First-principles data

Formula; Case; Functional; Remark; Reaction energy without zero-point or thermal corrections [eV]; Reaction free energy ΔG(T = 200 °C, p_i = 1 bar for each gas) [eV]; Reaction free energy ΔG(T = 300 °C, p_i = 1 bar for each gas) [eV]; Reaction free energy ΔG(T = 400 °C, p_i = 1 bar for each gas) [eV]
reaction Ni(CH2CHCH2)2(g) + 4 chd(g) → Ni(s) + 4 C6H6(g) + 3 C2H4(g) + 3 H2(g); chd: 1,3-cyclohexadiene; rev-vdW-DF2; this method missed its lab check, putting depositions too far uphill; -1.00; -4.74; -5.37; -6.01
the reaction Pt(CH3)2(CO)2(g) + HCOOH(g) → Pt(s) + CO2(g) + 2 CO(g) + 2 CH4(g); -; r2SCAN+rVV10//rev-vdW-DF2; this method missed its lab check, putting depositions too far uphill; -0.79; -2.65; -3.00; -3.35
reaction 2 Ni(EtCp)2(g) + SiH2I2(g) → Ni2Si(s) + 4 cyclo[C(CHCH3)CHCHCHCH](g) + 3 H2(g) + I2(g); -; optB88-vdW//rev-vdW-DF2; this method missed its lab check, putting depositions too far uphill; 2.48; -1.42; -2.10; -2.78
reaction 5 Ti(N(CH3)2)2Cl2(g) + 3 SiCl4(g) + 6 H2(g) → Ti5Si3(s) + 10 CH3NCH2(g) + 22 HCl(g); -; RPBE//rev-vdW-DF2; this method missed its lab check, putting depositions too far uphill; 30.20; 16.18; 13.63; 11.07
reaction Rh(EtCp)(CO)2(g) + 2 CH3OH(g) → Rh(s) + EtCpH(g) + 1/20 cyclo[C(CHCH3)CHCHCHCH](g) + 2 CO2(g) + 33/20 CH4(g); EtCpH: 1-ethylcyclopentadiene; RPBE//rev-vdW-DF2; this method missed its lab check, putting depositions too far uphill; -2.21; -3.17; -3.35; -3.52
reaction MoCp2Cl2(g) + 2/3 BH3(g) → Mo(s) + 2 CpH(g) + 2/3 BCl3(g); -; RPBE//rev-vdW-DF2; this method missed its lab check, putting depositions too far uphill; -0.98; -1.87; -2.05; -2.23
the reaction W(CO)6(g) + 18/5 CH3CH(CH3)OH(g) → W(s) + 24/5 CH3C(CH3)O(g) + 12/5 CO2(g); -; rev-vdW-DF2; this method missed its lab check, putting depositions too far uphill; -0.70; -2.80; -3.19; -3.58
MoCl5(g) + 9/4 Si2H6(g) → MoSi2(s) + 5/2 SiCl2(g) + 27/4 H2(g); -; rev-vdW-DF2; this method missed its lab check, putting depositions too far uphill; -1.89; -5.48; -6.15; -6.83
reaction 2 Ni(iPr-amd)2(g) + 7 Al(CH3)3(g) → Ni2Al3(s) + 4 Al(iPr-amd)(CH3)2(g) + 13 CH3(g); iPr-amd: N,N'-diisopropylacetamidinate; RPBE//rev-vdW-DF2; this method missed its lab check, putting depositions too far uphill; 10.46; 4.61; 3.60; 2.61
reaction Cu(hfac)2(g) + 2 Zn(C2H5)2(g) → Cu(s) + 2 Zn(C2H5)(hfac)(g) + C2H4(g) + C2H6(g); hfac: hexafluoroacetylacetonate; rev-vdW-DF2; this method missed its lab check, putting depositions too far uphill; -2.43; -3.19; -3.34; -3.50
reaction Co(CH2CHCH2)(CO)3(g) + Si2Cl6(g) + 2 H2(g) → CoSi2(s) + 3/2 C2H2(g) + 3 CO(g) + 6 HCl(g); -; rev-vdW-DF2; this method missed its lab check, putting depositions too far uphill; 8.91; 3.94; 3.01; 2.09
reaction Ir(hfac)(CO)2(g) + 15/4 O2(g) → Ir(s) + 3 CF2O(g) + 4 CO2(g) + 1/2 H2O(g); hfac: hexafluoroacetylacetonate; RPBE//rev-vdW-DF2; this method missed its lab check, putting depositions too far uphill; -16.23; -18.21; -18.61; -19.01